Calculated properties

We ran r²SCAN on Ca$_{2}$BaGe$_{3}$O$_{9}$ (P$\bar{1}$) and found that its elastic stiffness constant C$_{24}$ is -1.0 GPa, its elastic stiffness constant C$_{25}$ is 3.0 GPa, its elastic stiffness constant C$_{26}$ is 3.3 GPa, its elastic stiffness constant C$_{34}$ is -4.8 GPa, its elastic stiffness constant C$_{35}$ is -7.0 GPa and its elastic stiffness constant C$_{36}$ is 3.4 GPa. When C$_{18}$H$_{16}$Cl$_{2}$N$_{2}$O$_{10}$ (P$\bar{1}$) is calculated with r2SCAN+rVV10, the elastic stiffness constant C$_{45}$ is -2.9 GPa, the elastic stiffness constant C$_{46}$ is 3.4 GPa and the elastic stiffness constant C$_{56}$ is -1.6 GPa. We ran r²SCAN on wurtz-stannite HgCu$_{2}$SiSe$_{4}$ and found that its elastic stiffness constant C$_{11}$ is 99.7 GPa, its elastic stiffness constant C$_{12}$ is 52.2 GPa, its elastic stiffness constant C$_{13}$ is 42.6 GPa, its elastic stiffness constant C$_{22}$ is 97.1 GPa, its elastic stiffness constant C$_{23}$ is 39.4 GPa and its elastic stiffness constant C$_{33}$ is 126 GPa. We ran r²SCAN on ScCuCaS$_{3}$ (P2$_{1}$/m) and found that its elastic stiffness constant C$_{46}$ is 2.8 GPa. When MgNi2O4 (Cm) is calculated with r2SCAN+U, the elastic stiffness constant C$_{46}$ is 22.9 GPa. When C16H22O14P4Pr2 (P-1) is calculated with r2SCAN+rVV10, the elastic stiffness constant C$_{11}$ is 49.7 GPa, the elastic stiffness constant C$_{12}$ is 28.0 GPa, the elastic stiffness constant C$_{13}$ is 21.1 GPa, the elastic stiffness constant C$_{22}$ is 68.0 GPa, the elastic stiffness constant C$_{23}$ is 28.0 GPa and the elastic stiffness constant C$_{33}$ is 64.1 GPa. When La4Zn3Al (R-3m) is calculated with r²SCAN, the elastic stiffness constant C$_{11}$ is 89.6 GPa, the elastic stiffness constant C$_{12}$ is 31.4 GPa, the elastic stiffness constant C$_{13}$ is 23.5 GPa, the elastic stiffness constant C$_{33}$ is 97.8 GPa, the elastic stiffness constant C$_{44}$ is 22.5 GPa and the elastic stiffness constant C$_{14}$ is -10.4 GPa. When Fe$_{4}$Nb$_{4}$Si$_{7}$ (I4/mmm) is calculated with r²SCAN, the elastic stiffness constant C$_{11}$ is 371 GPa, the elastic stiffness constant C$_{12}$ is 110 GPa, the elastic stiffness constant C$_{13}$ is 92.8 GPa, the elastic stiffness constant C$_{33}$ is 406 GPa, the elastic stiffness constant C$_{44}$ is 115 GPa and the elastic stiffness constant C$_{66}$ is 130 GPa. We ran r²SCAN on AgLi$_{2}$Ge (R$\bar{3}$m) and found that its elastic stiffness constant C$_{11}$ is 126 GPa, its elastic stiffness constant C$_{12}$ is 39.8 GPa, its elastic stiffness constant C$_{13}$ is 9.7 GPa, its elastic stiffness constant C$_{33}$ is 141 GPa, its elastic stiffness constant C$_{44}$ is 25.2 GPa and its elastic stiffness constant C$_{14}$ is 18.8 GPa. When LiPuO$_{6}$As (P$\bar{1}$) is calculated with r²SCAN, the elastic stiffness constant C$_{45}$ is -8.2 GPa, the elastic stiffness constant C$_{46}$ is -2.4 GPa and the elastic stiffness constant C$_{56}$ is -1.3 GPa. When Sc$_{4}$PTe$_{2}$S (P2/m) is calculated with r²SCAN, the elastic stiffness constant C$_{44}$ is 64.0 GPa, the elastic stiffness constant C$_{55}$ is 63.5 GPa, the elastic stiffness constant C$_{66}$ is 56.2 GPa, the elastic stiffness constant C$_{15}$ is -17.5 GPa, the elastic stiffness constant C$_{25}$ is 17.2 GPa and the elastic stiffness constant C$_{35}$ is -0.2 GPa. When Nb$_{2}$Sm$_{4}$Na$_{2}$K$_{2}$O$_{13}$ (C2/c) is calculated with r²SCAN, the elastic stiffness constant C$_{46}$ is 2.5 GPa. We ran r²SCAN on half-Heusler MnPtSn (F-43m) and found that its elastic stiffness constant C$_{11}$ is 151 GPa, its elastic stiffness constant C$_{12}$ is 97.2 GPa and its elastic stiffness constant C$_{44}$ is 33.5 GPa. We ran r2SCAN+rVV10 on ZnBaOTe (P3m1) and found that its elastic stiffness constant C$_{11}$ is 97.1 GPa, its elastic stiffness constant C$_{12}$ is 45.4 GPa, its elastic stiffness constant C$_{13}$ is 31.7 GPa, its elastic stiffness constant C$_{33}$ is 57.6 GPa, its elastic stiffness constant C$_{44}$ is 22.5 GPa and its elastic stiffness constant C$_{14}$ is -11.6 GPa. When MgMnV5O12 (P1) is calculated with r2SCAN+U, the elastic stiffness constant C$_{44}$ is 29.3 GPa, the elastic stiffness constant C$_{55}$ is 50.5 GPa, the elastic stiffness constant C$_{66}$ is 52.0 GPa, the elastic stiffness constant C$_{14}$ is 6.2 GPa, the elastic stiffness constant C$_{15}$ is 14.0 GPa and the elastic stiffness constant C$_{16}$ is 9.1 GPa. When pseudobrookite TiFe$_{2}$O$_{5}$ is calculated with r2SCAN+U, the elastic stiffness constant C$_{44}$ is 76.3 GPa, the elastic stiffness constant C$_{55}$ is 96.7 GPa and the elastic stiffness constant C$_{66}$ is 43.2 GPa.